DFT results

crystal & space group & method & formation energy per atom [eV atom⁻¹] \\
\hline
Mg$_{2}$SiS$_{4}$ & I$\bar{4}$2m, #121 & HSE & -1.22 \\
Al$_{2}$Ni$_{7}$O$_{10}$ & P$\bar{3}$m1, #164 & r2SCAN+U & -1.74 \\